Computed values

## Ti<sub>2</sub>Al [No. 189]
optPBE-vdW results
volume: 17 Å³/atom

## Zn<sub>4</sub>SnS<sub>5</sub> [No. 139]
HSEsol results
volume: 17 Å³/atom

## Lu<sub>2</sub>CCl<sub>2</sub> [No. 166], at a pressure of 4.5 GPa
r2SCAN+D3(BJ) results
lattice constant a: 3.525 Å
lattice constant c: 25.83 Å
density: 7.758 g/cm³
mean distance to the nearest neighbour: 2.505 Å
shortest distance from C to its first shell of neighbours: 2.406 Å
longest distance from C to its first shell of neighbours: 2.406 Å
measured: Lu2CCl2 (3R, R-3m) at ambient pressure: a = 3.602, c = 27.16 Å

## AgZnGe [No. 216]
DFT-PBEsol results
lowest optical phonon at the zone centre (negative if imaginary): 123.0 cm⁻¹

## Mo<sub>6</sub>GaSb [No. 200]
PET-OMat-S (machine-learned potential) results
longitudinal speed of sound in a polycrystal: 6.084 km/s
transverse speed of sound in a polycrystal: 3.318 km/s
elastic Debye temperature: 437.7 K

## Sc<sub>2</sub>Ru<sub>4</sub>ZnGa [No. 123]
MS0 results
remark: doubtful: it includes the strain energy of another functional's geometry
energy of formation: -0.3 eV/atom

## YScN<sub>2</sub> [No. 65]
DFT-r2SCAN results
energy of formation: -2.0 eV/atom

## Ag<sub>3</sub>SO<sub>4</sub>F [No. 215], uniaxial [110] strain of -3%
DFT (LDA) results
computed band gap: 0.4 eV